DFT results

With HSE06, we obtain for a C_N center in BN (F-43m) (charge 0, spin 1/2, about C3v symmetry, nucleus: B with 4 N at 1.56 to 1.57 Å, 2.91 Å from the atom with the most spin, mean of 3 alike) a quadrupole coupling eQVzz/h of ¹¹B of 0.08 MHz, a net spin on the atom (in its Voronoi cell) of -0.002 electrons, a net s spin on the atom (in its PAW sphere) of -0.001 electrons and a net p spin on the atom (in its PAW sphere) of -0.002 electrons.
Calculations on the B_Si-H_i associate in α-quartz O2Si (P3221) (charge +1, spin 1/2, about C1 symmetry, nucleus: B with 4 O at 1.37 to 1.60 Å, part of the defect, 1.48 Å from the atom with the most spin) with HSE06 (remark: HSE06, which gave the structure, may spread the hole too far) yield a quadrupole coupling eQVzz/h of ¹¹B of -1.64 MHz, a field-gradient asymmetry η of 0.60, a net spin on the atom (in its Voronoi cell) of -0.018 electrons, a net s spin on the atom (in its PAW sphere) of -0.005 electrons and a net p spin on the atom (in its PAW sphere) of -0.014 electrons.